the TS of the protolysis SiH$_2$I$_2$(g) + CH$_3$C(O)OH(g) → SiH$_2$IOC(CH$_3$)(O)(g) + HI(g) (singlet path) was studied in ωB97X-D3(BJ), where its magnitude of the imaginary vibrational frequency equals 85 cm⁻¹ and its net charge of the first reactant fragment from Hirshfeld population analysis equals -0.29 e.
Within ωB97X-D3(BJ), the transition state of the gas-phase oxidative addition Ru(acac)2(CO) + HI → RuH(acac)2I(CO) (singlet path, step 1 of 2; acac: acetylacetonate) is found to have a magnitude of the imaginary vibrational frequency of 556 cm⁻¹ and a net charge of the first reactant fragment from Hirshfeld population analysis of -0.13 e.
Within ωB97X-D3(BJ), the first-order saddle point on the gas-phase ligand-exchange pathway from ScBr$_3$ + SiCl(CH$_3$)$_3$ to ScBr$_2$Cl + SiBr(CH$_3$)$_3$ (singlet path) is found to have a magnitude of the imaginary vibrational frequency of 157 cm⁻¹ and a net charge of the first reactant fragment from Hirshfeld population analysis of -0.19 e.
the transition state of the gas-phase abstraction Rh(Me-amd)(CO)2 + CH3 → Rh(CH3NC(CH3)NCH2)(CO)2 + CH4 (doublet path; Me-amd: N,N'-dimethylacetamidinate) was studied in ωB97X-D3(BJ), where its magnitude of the imaginary vibrational frequency equals 1536 cm⁻¹, its net charge of the first reactant fragment from Hirshfeld population analysis equals 0.04 e and its α minus β electron population on the first reactant's atoms equals 0.44.
the TS of the protolysis B(CH$_3$)(OH)$_2$(g) + H$_2$O(g) → B(OH)$_3$(g) + CH$_4$(g) (singlet path) was studied in ωB97X-D3(BJ), where its magnitude of the imaginary vibrational frequency equals 1424 cm⁻¹, its boron–hydrogen interatomic distance for the additional bond joining the reactants equals 1.49 angstrom, its B-H MBO (additional reactant–reactant bond) equals 0.17 and its net charge of the first reactant fragment from Hirshfeld population analysis equals -0.08 e.
Within ωB97X-V, the transition state of the gas-phase insertion RuCl2(CO)3 + SiCl2 → Ru(SiCl3)Cl(CO)3 (singlet path, step 2 of 2) is found to have a magnitude of the imaginary vibrational frequency of 116 cm⁻¹ and a net charge of the first reactant fragment from Hirshfeld population analysis of -0.01 e.
the transition state of the gas-phase protolysis Ni(EtCp)2 + CH3OH → Ni(CH3O)(EtCp) + EtCpH (triplet path; EtCpH: 1-ethylcyclopentadiene) was studied in ωB97X-D3(BJ), where its magnitude of the imaginary vibrational frequency equals 790 cm⁻¹, its net charge of the first reactant fragment from Hirshfeld population analysis equals 0.13 e and its α minus β electron population on the first reactant's atoms equals 1.91.
Within ωB97X-D3(BJ), the transition state of the gas-phase ligand exchange Ir(acac)(CO)2 + TiCl4 → IrCl(CO)2 + Ti(acac)Cl3 (singlet path, step 1 of 2; acac: acetylacetonate) is found to have a magnitude of the imaginary vibrational frequency of 72 cm⁻¹ and a net charge of the first reactant fragment from Hirshfeld population analysis of 0.17 e.
Within ωB97X-D3(BJ), the transition state for gas-phase oxidative addition of HI to Ir(CH$_2$CHCH$_2$)(CO)$_3$ to give IrH(CH$_2$CHCH$_2$)I(CO)$_3$ (singlet path) is found to have a magnitude of the imaginary vibrational frequency of 69 cm⁻¹ and a net charge of the first reactant fragment from Hirshfeld population analysis of 0.03 e.
Within ωB97X-D3(BJ), the transition state of the gas-phase protolysis Al(CH3CH(CH3)O)(CH3)2 + CH3CH2OH → Al(CH3CH(CH3)O)(CH3CH2O)(CH3) + CH4 (singlet path) is found to have a magnitude of the imaginary vibrational frequency of 1296 cm⁻¹, an aluminum–hydrogen interatomic distance for the additional bond joining the reactants of 1.81 angstrom, an Al-H MBO (additional reactant–reactant bond) of 0.14 and a net charge of the first reactant fragment from Hirshfeld population analysis of -0.04 e.
Within ωB97X-D3(BJ), the TS of the protolysis SiH$_3$Br(g) + H$_2$(g) → SiH$_4$(g) + HBr(g) (singlet path) is found to have a magnitude of the imaginary vibrational frequency of 848 cm⁻¹, a silicon–hydrogen interatomic distance for the additional bond joining the reactants of 1.81 angstrom, a Si-H MBO (additional reactant–reactant bond) of 0.24 and a net charge of the first reactant fragment from Hirshfeld population analysis of -0.12 e.
the transition state of the gas-phase abstraction Cu(iPr-amd) + NH2 → Cu(CH3CH(CH2)NC(CH3)NCH(CH3)CH3) + NH3 (doublet path; iPr-amd: N,N'-diisopropylacetamidinate) was studied in ωB97X-D3(BJ), where its magnitude of the imaginary vibrational frequency equals 2589 cm⁻¹, its copper–nitrogen interatomic distance for the additional bond joining the reactants equals 1.90 angstrom, its Cu-N MBO (additional reactant–reactant bond) equals 0.63, its net charge of the first reactant fragment from Hirshfeld population analysis equals 0.04 e and its α minus β electron population on the first reactant's atoms equals 0.73.
the transition state in the aqueous cleavage of the Si-O bond of Si(CH3)2(OH)-OSi(OH)3 (a cluster model of a low-k organosilicate) by HF with H3O⁺ (3 further explicit waters, etchant at 1 mol/L, its parts already together, direct path with no adduct; at this point: Si-F forms, Si-O breaks and 3 H transfers) was studied in B3LYP-D4/C-PCM, where its magnitude of the imaginary vibrational frequency equals 352 cm⁻¹.
the transition state of the gas-phase ligand exchange Ru(CH2CHCH2)2(cod) + BH3 → RuH(CH2CHCH2)(cod) + BH2CH2CHCH2 (singlet path, step 1 of 2; cod: 1,5-cyclooctadiene) was studied in ωB97X-D3(BJ), where its magnitude of the imaginary vibrational frequency equals 179 cm⁻¹ and its net charge of the first reactant fragment from Hirshfeld population analysis equals 0.40 e.
Within ωB97X-D3(BJ), the transition state of the gas-phase reaction Ru(EtCp)(dmpd) + Si(NH2)4 → Ru(EtCp)(NH2) + Si(NH2)3(CH(C(CH2)(CH3))2) (singlet path, step 2 of 2; second reactant: a molecular model of an amino group; surface modeled: silicon nitride; dmpd: 2,4-dimethylpentadienyl) (remark: another of the model's groups binds in the highest saddle, which may lie too low) is found to have a magnitude of the imaginary vibrational frequency of 78 cm⁻¹, a ruthenium–nitrogen interatomic distance for the additional bond joining the reactants of 2.15 angstrom, a Ru-N MBO (additional reactant–reactant bond) of 0.46 and a net charge of the first reactant fragment from Hirshfeld population analysis of 0.06 e.
Within ωB97X-D3(BJ), the transition state of the gas-phase addition W((CH3)3CN)2(N(CH3)2)2 + SiH2Cl2 → W(SiH2ClNC(CH3)3)((CH3)3CN)(N(CH3)2)2Cl (singlet path) is found to have a magnitude of the imaginary vibrational frequency of 69 cm⁻¹ and a net charge of the first reactant fragment from Hirshfeld population analysis of 0.46 e.